rhombohedral ZrTaFeAl₃ (space group R3m) / WC / net magnetization 0.32 μB per atom
hexagonal Zr₃C₂S (space group P6₃/mmc) / HSE / computed bandgap energy 0.00 eV